DFT results

## 4H-SiC, C_{i}-O_{i} complex, in its lowest form at each charge
HSE results
remark: not checked against measurements
trace of the relaxation volume tensor for q = +1, EF at the VBM: 18.3 Å³
relaxation volume ΔV_rel of the +1 charge state, Fermi energy at the conduction band edge: 18.7 Å³
slope of defect formation energy vs. (001) biaxial tensile strain, charge state +1, Fermi level at VBM: -285 meV/%
strain derivative of the defect formation energy for uniaxial stress along [100] (tensile strain positive), charge state +1, EF at the VBM, minimum over defect orientations: -161 meV/%
strain coefficient of the formation energy (tension positive) for uniaxial loading along [100] with free lateral relaxation, most positive over orientations, charge +1, Fermi level at EV: -17 meV/%

## monoclinic HfO2, F_{O}-F_{O} complex, in its lowest form at each charge
DD-r2SCAN results
remark: the pair may not be bound; not checked against measurements
trace of the relaxation volume tensor for q = +2, EF at the VBM: -0.6 Å³
relaxation volume ΔV_rel of the +2 charge state, Fermi energy at the conduction band edge: 1.9 Å³
slope of defect formation energy vs. (001) biaxial tensile strain, charge state +2, Fermi level at VBM: 16 meV/%
linear coefficient of E_f(ε) for uniaxial stress in the [100] direction, ε > 0 in tension, charge state +2, εF at the VBM: 69 meV/%

## diamond cubic Si [Fd-3m], Mn on Si's site, in its lowest form at each charge
r²SCAN results
trace of the relaxation volume tensor for q = -1, EF at the VBM: 3.6 Å³
relaxation volume ΔV_rel of the -1 charge state, Fermi energy at the conduction band edge: 6.4 Å³
lowest (most negative or least positive) strain derivative of the formation energy among defect orientations, (001) biaxial tension, charge state -1, Fermi level at the valence band maximum: -109 meV/%
biaxial strain coefficient of the defect formation energy ((001) plane, tensile positive), highest value over all orientations, charge state -1, Fermi energy at the valence-band edge: 13 meV/%
strain derivative of the defect formation energy for uniaxial stress along [110] (tensile strain positive), charge state -1, EF at the VBM, minimum over defect orientations: -51 meV/%
strain coefficient of the formation energy (tension positive) for uniaxial loading along [110] with free lateral relaxation, most positive over orientations, charge -1, Fermi level at EV: 6 meV/%